We ran the study of adsorption in the RPA (on RPBE's orbitals and structures) on a (10-10)-oriented hexagonal Nb3Mo2Si3C surface [P63/mcm, hexagonal] (sites: 2) and found that its RPA energy of CO bound to a single surface atom minus that at its lowest-energy other site is -0.22 eV.
When the (0001) surface of Pt3Ag [R-3m] is calculated with the study of adsorption in the RPA (on RPBE's orbitals and structures), the RPA energy of CO bound to a single surface atom minus that at its lowest-energy other site is 0.45 eV.